First-principles data

clean (100) surface of TiN, Si2Cl6 adsorbed on a full inhibitor layer of butanethiol (bound by BuSH → C4H9S* + ½ H2; 5.6 per nm²), supercell area of 1.78 nm²; transition-state theory on optB88-vdW//r2SCAN+rVV10 (remark: not checked against measurements; the reference layer relaxed to a lower form; with estimated vibrations); log10 of the rate constant of molecular desorption in s⁻¹ (250 °C): 13.0
OH-terminated amorphous HfO2 (6.7 OH nm⁻²), HfCl4 adsorbed on a full inhibitor layer of methanethiol (bound by MeSH + OH* → CH3S* + H2O; 3.3 per nm²), lateral cell area 1.19 nm², under 10 Pa of gas; transition-state theory on optB88-vdW//r2SCAN+rVV10 (remark: not checked against measurements; one patch of a glass that a learned potential made; with estimated vibrations); log10 of the equilibrium fractional coverage by the intact molecule, ignoring reactions (250 °C): -0.2
W(110), with half a layer of O in threefold hollows (2×1), reaction MoO2Cl2 → MoO2Cl* + Cl* at a full inhibitor layer of (dimethylamino)trimethylsilane (bound by SiMe3(NMe2) → SiC3H9* + C2H6N*; 1.2 per nm²), 1.70 nm² cell, gas at 10 Pa; transition-state theory on rev-vdW-DF2//r2SCAN+rVV10 (remark: not checked against measurements; an unconfirmed saddle; with estimated vibrations); Arrhenius activation energy of the reaction from the adsorbed state (400 °C): 0.21 eV; log10 of the rate constant of the reaction from the adsorbed state in s⁻¹ (400 °C): 11.7; log10 of the reverse rate constant in s⁻¹ (400 °C): 10.0; log10 of the forward rate per site in s⁻¹, ignoring the reverse reaction (400 °C): 4.2
methylated amorphous SiO2 (a model of SiOCH), with 2.8 Si-CH3 and 1.4 OH per nm², reaction Ru(acac)2(CO)2 → Ru(acac)2(CO)* + CO (Ru(acac)2(CO)2 = bis(acetylacetonato)dicarbonylruthenium) at a full inhibitor layer of acetic acid (bound by AcOH + OH* → C2H3O2* + H2O; 0.7 per nm²), 1.45 nm² cell, gas at 10 Pa; transition-state theory on r2SCAN+rVV10 (remark: not checked against measurements; crowded by its periodic images; one patch of a glass that a learned potential made; the slab may have a lower form; with estimated vibrations); log10 of the net rate per site in s⁻¹, ignoring competing reactions (150 °C): -19.1; log10 of the net rate per site in s⁻¹, ignoring competing reactions (250 °C): -16.1; log10 of the net rate per site in s⁻¹, ignoring competing reactions (350 °C): -14.0